{"formula": "Co1 Fe2 Ni2 Pt3", "sg": "Fmm2", "xc": "PET-OMat-S (machine-learned potential)", "bulk modulus B_0 [GPa]": 184}